With DFT (r2SCAN), we obtain for the calcium lanthanum silver silicide CaLaAgSi3 (No. 69) an a-axis lattice constant of 8.333 angstrom, a lattice parameter b of 8.782 angstrom and a lattice parameter c of 14.48 angstrom.
With HSEsol, we obtain for the (0 1 0) face of GeO2 (No. 33) (7.2 Å thick film) an ionization energy of 9.18 eV.
With PET-OMat-S (machine-learned potential), we obtain for a neutral copper antisite on the scandium site in scandium copper phosphide ScCu4P2 (No. 136) (28-atom supercell, referenced to the pure elements) a formation energy of 3.52 eV.
Calculations on substitutional bromine on the tellurium site (site 4 of 9) in InSb5Te9 (No. 8) (11.1% Br doping) with r²SCAN+D3(BJ) yield an a-axis lattice constant of 20.79 angstrom, a lattice parameter b of 4.255 angstrom, a lattice parameter c of 14.30 angstrom, an average bond length at the dopant site (3 nearest neighbors) of 3.113 angstrom and a volume change per atom of 0.615 %.
Calculations on a neutral Hf vacancy in HfCoAl5 (P4/mmm) (28-atom cell) with mBEEF yield an electronic DOS in a window of about ±0.4 eV centered on the Fermi energy of 0.319 states/eV per atom.
Calculations on substitutional cadmium on the zinc site in lithium zinc gallium sulfide LiZn2GaS4 (No. 121) (1 in every 8 substituted) with DFT (PBEsol) yield an energy of substitution of 0.44 eV.
Calculations on the (0 0 1) face of sodium lithium hafnium oxide Na2Li2HfO4 (No. 12) (12.2 Å thick film) with DFT (r2SCAN) yield an average nearest-neighbor distance ⟨d_NN⟩ of 2.029 angstrom, a film thickness measured between the outermost atomic centers of 10.67 angstrom and a smallest interatomic separation of 1.856 angstrom.
With PET-OMat-S (machine-learned potential), we obtain for In3Al3N5As (No. 8) a transverse wave speed c_T in a polycrystalline solid of 3.097 km s⁻¹ and an elastic Debye temperature θ_D of 418.7 K.